Simulation summary

tin lead sulfide SnPb3S4 (space group Pm-3m) by r2SCAN → Hill shear modulus 31.65 GPa, E_VRH 80.27 GPa, Poisson's ratio (Voigt–Reuss–Hill average) 0.268, speed of sound (longitudinal, polycrystalline) 3.812 km/s, speed of sound (shear waves, polycrystal) 2.145 km/s, Debye temperature from elastic constants 239.2 K
PtCu4 (space group Immm) by PBE → heat of formation -0.08 eV per atom
WP (space group I41md) by PBEsol → heat of formation -0.46 eV per atom
Ba5Al9 (space group R-3m) by PBE → volume per atom 28.1 Å³/atom